Calculated properties

* an extra C atom in amorphous Ta4N5, in one cell, at the highest saddle of the easiest endless path, with nearby atoms N 1.45, Ta 2.09, Ta 2.22, Ta 2.25, Ta 2.33 Å away, without zero-point energy: RPBE on rescaled r2SCAN geometries (remark: not checked against measurements; a most stable site has a host atom moved to another place, and a lower one may have been missed; for H in metallic glasses such barriers are mostly above the measured ones; a learned potential made the glass) diffusion barrier 4.35 eV
* additional H atom in a-W36Si14N50, one model cell, saddle point controlling the easiest unbounded migration path, neighbouring W (1.68 Å) and N (1.89, 2.15 Å), no ZPE: RPBE on rescaled r2SCAN geometries (remark: not checked against measurements; a site's energy may be too low, if the glass itself settled; for H in metallic glasses such barriers are mostly above the measured ones; a learned potential made the glass) diffusion barrier 1.86 eV
* additional F atom in a-Ru37Ta37N26, not ZPE-corrected, mean across cells: PBEsol on rescaled r2SCAN geometries (remark: not checked against measurements; a most stable site has a host atom moved to another place, and a lower one may have been missed; for H in metallic glasses such barriers are mostly above the measured ones; a learned potential made the glass) diffusion barrier 2.80 eV
* additional Cl atom in a-Ta75Si25, not ZPE-corrected, mean across cells: RPBE on rescaled r2SCAN geometries (remark: not checked against measurements; a most stable site has a host atom moved to another place, and a lower one may have been missed; the glass itself settled at a site, which makes this unsure; for H in metallic glasses such barriers are mostly above the measured ones; a learned potential made the glass) diffusion barrier 2.18 eV